Compound; Symmetry; Method; Remark; Bulk-to-shear modulus ratio; Longitudinal speed of sound [km s⁻¹]; Transverse speed of sound [km s⁻¹]; Mean sound speed [km s⁻¹]; Debye temperature (ΘD) [K]; κ_min [W/m·K]
NpPt; Cmcm, #63; DFT (r2SCAN); metallic, and in good metals electrons carry most of the heat; 3.59; 3.06; 1.38; 1.56; 162; 0.40
Cu5Au5Al2; C2/m, #12; DFT (r2SCAN); metallic, and in good metals electrons carry most of the heat; 4.41; 3.89; 1.62; 1.83; 224; 0.67
Th2Au; I4/mcm, #140; DFT (r2SCAN); metallic, and in good metals electrons carry most of the heat; 3.43; 2.98; 1.37; 1.54; 151; 0.35
Zr3NiIr2In2Al; Amm2, #38; DFT (r2SCAN); metallic, and in good metals electrons carry most of the heat; 2.46; 4.83; 2.48; 2.78; 316; 0.79
BaZrSb2; R-3m, #166; r²SCAN+rVV10; metallic, and in good metals electrons carry most of the heat; 1.86; 3.92; 2.20; 2.44; 229; 0.46
AuPS2; Cm, #8; r²SCAN+rVV10; -; 1.72; 3.40; 1.94; 2.16; 231; 0.52
Ca2MnTaO6; P-1, #2; r²SCAN+U; -; 2.02; 6.86; 3.74; 4.18; 546; 1.5
CaIrVO6; C2/c, #15; DFT (r2SCAN); -; 2.33; 5.66; 2.96; 3.31; 426; 1.2
SrYAgTe3; Cmcm, #63; r²SCAN+rVV10; -; 3.06; 3.15; 1.50; 1.69; 161; 0.35
UFeB4; Pbam, #55; DFT (r2SCAN); metallic, and in good metals electrons carry most of the heat; 1.16; 7.06; 4.47; 4.91; 689; 2.0
lithium guanidinate (CH4LiN3); P21/c, #14; r²SCAN+rVV10; -; 1.82; 6.12; 3.44; 3.83; 576; 1.8
Nb2CoRh5; Amm2, #38; DFT (r2SCAN); metallic, and in good metals electrons carry most of the heat; 2.08; 6.14; 3.32; 3.71; 456; 1.2
ScGeTe3; P21/m; r²SCAN+rVV10; metallic, and in good metals electrons carry most of the heat; 4.75; 2.95; 1.20; 1.36; 131; 0.31
Zr2NiRh; Amm2, #38; DFT (r2SCAN); metallic, and in good metals electrons carry most of the heat; 4.38; 5.01; 2.09; 2.37; 272; 0.76
MgPd2Ga2; P4/mbm, #127; DFT (r2SCAN); metallic, and in good metals electrons carry most of the heat; 2.65; 4.88; 2.45; 2.74; 325; 0.86
Sr2Cu3O2Se2; I4/mmm, #139; DFT (r2SCAN); -; 1.83; 4.68; 2.63; 2.93; 341; 0.85